First-principles data

- a-SiO<sub>2</sub> (4.1 OH/nm²), tricarbonyl(trimethylenemethane)ruthenium adsorbed on a full inhibitor layer of (tert-butyl)(dimethylamino)dimethylsilane (bound by SiMe2(tBu)(NMe2) + H* → SiC6H15* + C2H7N; 2.1 per nm²), surface cell area 1.45 nm²: transition-state theory on ωB97M-V//r²SCAN+rVV10 (remark: not checked against measurements; one patch of a glass that a learned potential made; the slab has a lower form; with estimated vibrations) Arrhenius activation energy of molecular desorption at 250 °C 0.62 eV, lg(k<sub>des</sub>/s⁻¹), molecular desorption, T = 150 °C 10.1, lg(k<sub>des</sub>/s⁻¹), molecular desorption, T = 250 °C 11.5, lg(k<sub>des</sub>/s⁻¹), molecular desorption, T = 350 °C 12.5